Computed values

Compound & Theory & Remark & Schottky barrier height for electrons [eV] & Schottky barrier height for holes [eV] \\
\hline
rhombohedral BaTiO$_3$(11-20) contacted by cubic YSe(100) & r2SCAN+rVV10 with HSE06 band edges & this method failed a lab check: a barrier's change between two metals on one substrate & 0.18 & 3.49 \\